Relaxed structures from a DFT study of atomic H adsorbed on Ru(10-15) precovered with 1.8 chd per nm²

They can include metastable forms and reference structures, such as a clean host or a free molecule. Learned potentials proposed many of the starting structures, and made any amorphous part.

A slab (C18H25Ru100), relaxed in rev-vdW-DF2 with the first 50 atoms held:
143
Lattice="14.2115 0 0 -6.4626 11.9131 0 0 0 25" pbc="T T F"
Ru 7.378 0.919 6
Ru 6.086 3.301 6
Ru 4.793 5.684 6
Ru 3.501 8.067 6
Ru 2.208 10.449 6
Ru 0.273 0.148 6.134
Ru -1.02 2.53 6.134
Ru -2.312 4.913 6.134
Ru -3.605 7.296 6.134
Ru -4.897 9.678 6.134
Ru 4.793 1.058 6.803
Ru 3.501 3.441 6.803
Ru 2.208 5.824 6.803
Ru 0.916 8.206 6.803
Ru -0.377 10.589 6.803
Ru 11.899 0.287 6.937
Ru 10.607 2.67 6.937
Ru 9.314 5.053 6.937
Ru 8.022 7.435 6.937
Ru 6.729 9.818 6.937
Ru 2.208 1.198 7.607
Ru 0.916 3.581 7.607
Ru -0.377 5.963 7.607
Ru -1.669 8.346 7.607
Ru -2.962 10.729 7.607
Ru 9.314 0.427 7.741
Ru 8.022 2.81 7.741
Ru 6.729 5.192 7.741
Ru 5.437 7.575 7.741
Ru 4.144 9.957 7.741
Ru -0.377 1.338 8.411
Ru -1.669 3.72 8.411
Ru -2.962 6.103 8.411
Ru -4.254 8.485 8.411
Ru -5.547 10.868 8.411
Ru 6.729 0.567 8.544
Ru 5.437 2.949 8.544
Ru 4.144 5.332 8.544
Ru 2.852 7.714 8.544
Ru 1.559 10.097 8.544
Ru 11.25 1.477 9.214
Ru 9.957 3.86 9.214
Ru 8.665 6.242 9.214
Ru 7.372 8.625 9.214
Ru 6.08 11.008 9.214
Ru 4.144 0.706 9.348
Ru 2.852 3.089 9.348
Ru 1.559 5.471 9.348
Ru 0.267 7.854 9.348
Ru -1.026 10.237 9.348
Ru 8.669 1.624 10.004
Ru 7.377 4.002 10.008
Ru 6.088 6.391 10.014
Ru 4.794 8.769 10.03
Ru 3.499 11.153 10.015
Ru 1.573 0.854 10.13
Ru 0.272 3.233 10.129
Ru -1.013 5.611 10.128
Ru -2.308 8.003 10.115
Ru -3.599 10.381 10.119
Ru 6.081 1.757 10.787
Ru 4.782 4.143 10.785
Ru 3.494 6.518 10.773
Ru 2.199 8.908 10.776
Ru 0.918 11.29 10.786
Ru 13.173 0.985 10.925
Ru 9.304 8.128 10.943
Ru 8.001 10.512 10.94
Ru 11.879 3.366 10.96
Ru 10.595 5.744 10.952
Ru 3.485 1.897 11.648
Ru 2.167 4.27 11.641
Ru 0.886 6.644 11.61
Ru -0.391 9.026 11.644
Ru 10.582 1.114 11.716
Ru 9.294 3.498 11.709
Ru 7.987 5.883 11.721
Ru 6.706 8.264 11.726
Ru 5.399 10.653 11.717
Ru -1.692 11.411 11.651
Ru 0.895 2.007 12.336
Ru -0.416 4.428 12.335
Ru -1.67 6.801 12.311
Ru -2.99 9.186 12.325
Ru -4.263 11.536 12.322
Ru 7.964 1.244 12.468
Ru 6.695 3.629 12.468
Ru 5.408 5.984 12.462
Ru 4.084 8.385 12.482
Ru 2.801 10.794 12.469
Ru 10.022 7.009 13.138
Ru 8.722 9.345 13.082
Ru 7.404 11.698 13.119
Ru 12.613 2.177 13.152
Ru 11.286 4.623 13.17
Ru 0.302 10.984 13.219
Ru 5.497 1.4 13.257
Ru 4.184 3.839 13.255
Ru 2.895 6.138 13.313
Ru 1.506 8.612 13.306
H 1.247 2.38 14.358
H 4.938 2.688 14.407
H 8.506 4.17 14.409
H 4.656 8.511 14.391
C 6.538 11.824 15.135
C 12.508 1.273 15.197
C -0.803 2.381 15.198
C 10.501 4.398 15.22
C -3.421 6.885 15.207
C 9.373 7.061 15.208
H 5.814 11.01 15.229
C -6.271 11.575 15.242
C 0.695 2.158 15.323
C 8.99 4.518 15.344
C -2.868 5.54 15.262
H 7.461 6.058 15.276
C 3.642 6.743 15.313
C 1.329 7.703 15.308
C 2.23 6.568 15.368
H 0.259 7.506 15.421
H -2.753 7.726 15.409
C 4.229 8.142 15.384
C 1.836 9.033 15.429
H 2.141 0.558 15.544
H 11.454 1.416 15.458
H 9.013 8.063 15.489
H 8.236 10.556 15.532
H -1.169 3.324 15.611
H 10.92 3.46 15.59
H -1.819 5.439 15.56
H 1.816 5.6 15.672
H 4.271 5.937 15.7
C 8.48 5.931 15.68
H 3.634 10.211 15.665
C 1.085 0.753 15.793
H 1.14 9.801 15.787
C 3.26 9.204 15.914
H 1.13 2.917 15.999
H 5.152 8.123 15.992
H 8.646 3.811 16.12
H 8.4 6.031 16.781
H 1.007 0.721 16.899
H 3.246 9.137 17.021

A slab (C18H25Ru100), relaxed in rev-vdW-DF2 with the first 50 atoms held:
143
Lattice="14.2115 0 0 -6.4626 11.9131 0 0 0 25" pbc="T T F"
Ru 7.378 0.919 6
Ru 6.086 3.301 6
Ru 4.793 5.684 6
Ru 3.501 8.067 6
Ru 2.208 10.449 6
Ru 0.273 0.148 6.134
Ru -1.02 2.53 6.134
Ru -2.312 4.913 6.134
Ru -3.605 7.296 6.134
Ru -4.897 9.678 6.134
Ru 4.793 1.058 6.803
Ru 3.501 3.441 6.803
Ru 2.208 5.824 6.803
Ru 0.916 8.206 6.803
Ru -0.377 10.589 6.803
Ru 11.899 0.287 6.937
Ru 10.607 2.67 6.937
Ru 9.314 5.053 6.937
Ru 8.022 7.435 6.937
Ru 6.729 9.818 6.937
Ru 2.208 1.198 7.607
Ru 0.916 3.581 7.607
Ru -0.377 5.963 7.607
Ru -1.669 8.346 7.607
Ru -2.962 10.729 7.607
Ru 9.314 0.427 7.741
Ru 8.022 2.81 7.741
Ru 6.729 5.192 7.741
Ru 5.437 7.575 7.741
Ru 4.144 9.957 7.741
Ru -0.377 1.338 8.411
Ru -1.669 3.72 8.411
Ru -2.962 6.103 8.411
Ru -4.254 8.485 8.411
Ru -5.547 10.868 8.411
Ru 6.729 0.567 8.544
Ru 5.437 2.949 8.544
Ru 4.144 5.332 8.544
Ru 2.852 7.714 8.544
Ru 1.559 10.097 8.544
Ru 11.25 1.477 9.214
Ru 9.957 3.86 9.214
Ru 8.665 6.242 9.214
Ru 7.372 8.625 9.214
Ru 6.08 11.008 9.214
Ru 4.144 0.706 9.348
Ru 2.852 3.089 9.348
Ru 1.559 5.471 9.348
Ru 0.267 7.854 9.348
Ru -1.026 10.237 9.348
Ru 8.669 1.624 10.004
Ru 7.38 4.003 10.003
Ru 6.088 6.391 10.013
Ru 4.795 8.769 10.029
Ru 3.5 11.153 10.014
Ru 1.572 0.853 10.131
Ru 0.273 3.232 10.129
Ru -1.013 5.612 10.128
Ru -2.308 8.003 10.115
Ru -3.601 10.382 10.118
Ru 6.084 1.758 10.795
Ru 4.785 4.145 10.794
Ru 3.494 6.518 10.774
Ru 2.199 8.908 10.776
Ru 0.917 11.288 10.788
Ru 13.173 0.986 10.925
Ru 9.304 8.128 10.943
Ru 8.002 10.512 10.94
Ru 11.879 3.366 10.96
Ru 10.595 5.744 10.952
Ru 2.161 4.273 11.643
Ru 0.886 6.644 11.61
Ru -0.391 9.027 11.645
Ru -1.693 11.406 11.65
Ru 10.582 1.114 11.716
Ru 3.48 1.893 11.653
Ru 9.296 3.497 11.708
Ru 7.987 5.885 11.719
Ru 6.706 8.264 11.725
Ru 5.399 10.653 11.718
Ru 0.895 2.007 12.338
Ru -0.414 4.426 12.334
Ru -1.669 6.801 12.312
Ru -2.99 9.188 12.324
Ru -4.264 11.537 12.324
Ru 7.975 1.236 12.466
Ru 6.701 3.633 12.482
Ru 5.405 5.999 12.46
Ru 4.082 8.384 12.482
Ru 2.802 10.793 12.469
Ru 10.023 7.01 13.139
Ru 8.72 9.344 13.082
Ru 7.402 11.697 13.119
Ru 5.491 1.401 13.238
Ru 12.612 2.177 13.153
Ru 4.182 3.831 13.234
Ru 11.287 4.624 13.171
Ru 0.302 10.981 13.223
Ru 2.889 6.142 13.313
Ru 1.508 8.611 13.305
H 5.665 3.082 14.088
H 1.243 2.371 14.369
H 8.515 4.19 14.408
H 4.667 8.5 14.392
C 6.523 11.826 15.132
C 12.497 1.278 15.196
C -0.809 2.382 15.201
C 10.509 4.407 15.223
C -3.412 6.893 15.203
C 9.382 7.07 15.211
H 5.795 11.015 15.22
C 7.924 11.571 15.245
C 0.687 2.153 15.333
C 8.998 4.529 15.347
C -2.859 5.549 15.26
H 7.47 6.07 15.298
C 3.644 6.738 15.313
C 1.334 7.704 15.311
C 2.232 6.566 15.372
H 0.264 7.51 15.428
H -2.742 7.735 15.401
C 4.237 8.134 15.384
C 1.846 9.033 15.427
H 11.443 1.424 15.454
H 9.024 8.073 15.492
H 8.213 10.551 15.535
H 2.125 0.545 15.56
H -1.173 3.326 15.613
H 10.928 3.47 15.596
H -1.809 5.448 15.554
H 1.815 5.6 15.679
H 4.272 5.93 15.698
C 8.493 5.941 15.691
H 3.648 10.205 15.662
C 1.069 0.745 15.803
H 1.153 9.804 15.783
C 3.271 9.2 15.913
H 1.121 2.909 16.012
H 5.158 8.112 15.995
H 8.652 3.817 16.116
H 8.424 6.039 16.793
H 0.983 0.712 16.909
H 3.255 9.135 17.02

A slab (C18H25Ru100), relaxed in rev-vdW-DF2 with the first 50 atoms held:
143
Lattice="14.2115 0 0 -6.4626 11.9131 0 0 0 25" pbc="T T F"
Ru 7.378 0.919 6
Ru 6.086 3.301 6
Ru 4.793 5.684 6
Ru 3.501 8.067 6
Ru 2.208 10.449 6
Ru 0.273 0.148 6.134
Ru -1.02 2.53 6.134
Ru -2.312 4.913 6.134
Ru -3.605 7.296 6.134
Ru -4.897 9.678 6.134
Ru 4.793 1.058 6.803
Ru 3.501 3.441 6.803
Ru 2.208 5.824 6.803
Ru 0.916 8.206 6.803
Ru -0.377 10.589 6.803
Ru 11.899 0.287 6.937
Ru 10.607 2.67 6.937
Ru 9.314 5.053 6.937
Ru 8.022 7.435 6.937
Ru 6.729 9.818 6.937
Ru 2.208 1.198 7.607
Ru 0.916 3.581 7.607
Ru -0.377 5.963 7.607
Ru -1.669 8.346 7.607
Ru -2.962 10.729 7.607
Ru 9.314 0.427 7.741
Ru 8.022 2.81 7.741
Ru 6.729 5.192 7.741
Ru 5.437 7.575 7.741
Ru 4.144 9.957 7.741
Ru -0.377 1.338 8.411
Ru -1.669 3.72 8.411
Ru -2.962 6.103 8.411
Ru -4.254 8.485 8.411
Ru -5.547 10.868 8.411
Ru 6.729 0.567 8.544
Ru 5.437 2.949 8.544
Ru 4.144 5.332 8.544
Ru 2.852 7.714 8.544
Ru 1.559 10.097 8.544
Ru 11.25 1.477 9.214
Ru 9.957 3.86 9.214
Ru 8.665 6.242 9.214
Ru 7.372 8.625 9.214
Ru 6.08 11.008 9.214
Ru 4.144 0.706 9.348
Ru 2.852 3.089 9.348
Ru 1.559 5.471 9.348
Ru 0.267 7.854 9.348
Ru -1.026 10.237 9.348
Ru 8.673 1.624 10.016
Ru 7.377 4.001 10.03
Ru 6.083 6.387 10.02
Ru 4.789 8.773 10.011
Ru 3.5 11.15 10.001
Ru 1.571 0.846 10.126
Ru 0.277 3.238 10.113
Ru -1.011 5.616 10.118
Ru -2.306 8.001 10.127
Ru -3.603 10.383 10.131
Ru 6.079 1.753 10.776
Ru 4.783 4.137 10.775
Ru 3.502 6.523 10.792
Ru 2.199 8.91 10.788
Ru 0.908 11.293 10.793
Ru 11.887 3.362 10.944
Ru 10.587 5.747 10.94
Ru 9.291 8.134 10.93
Ru 13.182 0.98 10.952
Ru 7.999 10.513 10.966
Ru 3.47 1.88 11.607
Ru 2.188 4.259 11.642
Ru 0.89 6.646 11.648
Ru -1.706 11.418 11.645
Ru 10.576 1.117 11.719
Ru 9.288 3.499 11.725
Ru 7.994 5.88 11.714
Ru 6.716 8.267 11.734
Ru -0.396 9.039 11.657
Ru 5.417 10.662 11.705
Ru 0.916 2.036 12.31
Ru -0.406 4.419 12.325
Ru -1.678 6.77 12.321
Ru -2.981 9.155 12.336
Ru -4.289 11.577 12.335
Ru 7.989 1.228 12.466
Ru 6.669 3.615 12.484
Ru 5.384 6.016 12.487
Ru 4.074 8.391 12.5
Ru 2.803 10.774 12.469
Ru 12.606 2.243 13.14
Ru 11.303 4.578 13.084
Ru 9.99 6.93 13.119
Ru 2.865 6.204 13.225
H 5.718 7.755 13.245
Ru 1.595 8.585 13.229
Ru 8.745 9.331 13.157
Ru 0.33 10.95 13.227
Ru 7.407 11.773 13.173
Ru 5.471 1.372 13.316
Ru 4.083 3.837 13.304
H 7.219 3.703 14.422
H -2.651 9.509 14.392
H 4.607 11.308 14.394
C 9.09 7.052 15.122
H 10.027 1.29 15.242
C -0.853 2.107 15.216
C 11.942 2.288 15.204
H 8.361 6.24 15.2
C 10.49 6.797 15.248
C 8.603 8.416 15.19
C -4.704 9.521 15.213
C 6.599 11.535 15.213
C -0.304 0.761 15.27
C 6.198 1.941 15.332
C 3.888 2.909 15.3
C 5.088 11.659 15.33
C 4.784 1.77 15.369
H 2.816 2.715 15.402
H -0.184 2.946 15.424
C 6.79 3.337 15.413
C 4.401 4.237 15.429
H 7.545 8.56 15.435
C -3.208 9.291 15.353
H 11.583 3.29 15.486
H 10.778 5.775 15.535
H 0.742 0.656 15.574
H -1.774 7.68 15.588
H -5.073 10.461 15.629
H 7.012 10.593 15.581
H 4.362 0.802 15.663
H 6.819 1.132 15.723
C 11.04 1.159 15.661
H 6.2 5.406 15.7
H 3.703 5.006 15.78
C -2.833 7.88 15.821
C 5.818 4.4 15.937
H 7.707 3.314 16.03
H -2.778 10.044 16.039
H 4.74 10.953 16.106
H 10.943 1.258 16.761
H -2.93 7.842 16.925
H 5.786 4.325 17.043

A slab (C18H25Ru100), relaxed in rev-vdW-DF2 with the first 50 atoms held:
143
Lattice="14.2115 0 0 -6.4626 11.9131 0 0 0 25" pbc="T T F"
Ru 7.378 0.919 6
Ru 6.086 3.301 6
Ru 4.793 5.684 6
Ru 3.501 8.067 6
Ru 2.208 10.449 6
Ru 0.273 0.148 6.134
Ru -1.02 2.53 6.134
Ru -2.312 4.913 6.134
Ru -3.605 7.296 6.134
Ru -4.897 9.678 6.134
Ru 4.793 1.058 6.803
Ru 3.501 3.441 6.803
Ru 2.208 5.824 6.803
Ru 0.916 8.206 6.803
Ru -0.377 10.589 6.803
Ru 11.899 0.287 6.937
Ru 10.607 2.67 6.937
Ru 9.314 5.053 6.937
Ru 8.022 7.435 6.937
Ru 6.729 9.818 6.937
Ru 2.208 1.198 7.607
Ru 0.916 3.581 7.607
Ru -0.377 5.963 7.607
Ru -1.669 8.346 7.607
Ru -2.962 10.729 7.607
Ru 9.314 0.427 7.741
Ru 8.022 2.81 7.741
Ru 6.729 5.192 7.741
Ru 5.437 7.575 7.741
Ru 4.144 9.957 7.741
Ru -0.377 1.338 8.411
Ru -1.669 3.72 8.411
Ru -2.962 6.103 8.411
Ru -4.254 8.485 8.411
Ru -5.547 10.868 8.411
Ru 6.729 0.567 8.544
Ru 5.437 2.949 8.544
Ru 4.144 5.332 8.544
Ru 2.852 7.714 8.544
Ru 1.559 10.097 8.544
Ru 11.25 1.477 9.214
Ru 9.957 3.86 9.214
Ru 8.665 6.242 9.214
Ru 7.372 8.625 9.214
Ru 6.08 11.008 9.214
Ru 4.144 0.706 9.348
Ru 2.852 3.089 9.348
Ru 1.559 5.471 9.348
Ru 0.267 7.854 9.348
Ru -1.026 10.237 9.348
Ru 8.665 1.622 10.005
Ru 7.372 4.002 10.01
Ru 6.089 6.387 10.007
Ru 4.794 8.764 10.016
Ru 3.501 11.152 10.016
Ru 1.572 0.852 10.129
Ru 0.272 3.235 10.129
Ru -1.014 5.607 10.125
Ru -2.311 7.999 10.114
Ru -3.601 10.38 10.121
Ru 6.079 1.756 10.785
Ru 4.786 4.137 10.793
Ru 3.495 6.525 10.782
Ru 2.189 8.906 10.806
Ru 0.917 11.291 10.784
Ru 13.176 0.987 10.921
Ru 10.594 5.746 10.95
Ru 9.307 8.128 10.941
Ru 8.005 10.511 10.938
Ru 11.881 3.369 10.954
Ru 3.483 1.887 11.645
Ru 0.879 6.667 11.623
Ru -0.395 9.019 11.627
Ru -1.697 11.413 11.642
Ru 10.581 1.12 11.712
Ru 9.293 3.495 11.704
Ru 2.173 4.271 11.652
Ru 7.993 5.886 11.715
Ru 6.708 8.262 11.729
Ru 5.397 10.647 11.718
Ru 0.897 2.01 12.334
Ru -0.422 4.425 12.338
Ru -1.676 6.799 12.31
Ru -2.986 9.178 12.327
Ru -4.27 11.533 12.327
Ru 7.972 1.237 12.47
Ru 6.686 3.629 12.474
Ru 5.378 6.002 12.47
Ru 4.14 8.39 12.456
Ru 2.841 10.815 12.456
Ru 12.604 2.172 13.147
Ru 10.008 6.994 13.141
Ru 8.721 9.341 13.083
Ru 7.405 11.7 13.113
Ru 11.254 4.605 13.165
Ru 2.879 6.163 13.224
Ru 0.254 10.991 13.249
Ru 5.497 1.388 13.257
Ru 4.165 3.863 13.263
Ru 1.696 8.599 13.411
H 8.37 4.099 14.303
H 1.202 2.39 14.381
H 4.839 2.631 14.389
H -0.561 6.891 14.791
C 0.64 9.803 15.107
C 6.542 11.778 15.122
C 12.489 1.218 15.183
C -0.848 2.345 15.208
C 10.348 4.281 15.166
H 7.344 6.002 15.162
C -3.524 6.755 15.249
C 9.279 6.965 15.191
C 1.522 7.211 15.167
H 5.834 10.948 15.206
C -6.262 11.558 15.235
C 0.654 2.152 15.343
C 8.84 4.429 15.257
C 11.212 5.4 15.291
H 1.893 6.163 15.25
H -1.349 9.019 15.322
H 0.346 10.896 15.268
H 11.427 1.339 15.423
C 2.048 9.578 15.356
H 10.736 3.316 15.499
H -2.852 7.575 15.504
H 8.928 7.967 15.482
C 2.486 8.235 15.456
H 2.747 10.41 15.471
H 8.266 10.543 15.515
H 2.129 0.577 15.555
H -1.242 3.272 15.629
H -1.971 5.265 15.638
C 8.345 5.845 15.598
C 0.064 7.367 15.57
H 3.537 7.998 15.637
C 1.068 0.748 15.801
C -0.35 8.844 15.751
H 1.069 2.913 16.028
H 8.464 3.717 16.012
H -0.121 6.807 16.508
H 8.223 5.925 16.697
H -0.415 9.085 16.829
H 0.985 0.703 16.906
